DFT results

According to DSH, tetragonal CaLa2ThN4 (I4/mmm, No. 139) has a theoretical widest gap near the Fermi level of 1.322 eV and a theoretical gap between filled and empty levels of 1.322 eV.
At the DFT-HSE06 level, tetragonal CsRbCa2Bi2 (P4mm, No. 99) shows a theoretical widest gap near the Fermi level of 1.451 eV and a theoretical gap between filled and empty levels of 1.451 eV.
According to HISS, trigonal ZnBi2O6 (P-31m, No. 162) has a theoretical widest gap near the Fermi level of 1.890 eV and a theoretical gap between filled and empty levels of 1.890 eV. When ZnBi2O6 (P42/mnm) is measured, the band gap is 1.8 eV (approximate, n-type conducting).
According to DFT-r2SCAN, the As_Sb defect (next to 2 Al and 2 In) in triclinic InGaAl3Sb5 (P1, No. 1) (1 of 15 replaced) has a theoretical widest gap near the Fermi level of 1.080 eV and a theoretical gap between filled and empty levels of 1.080 eV.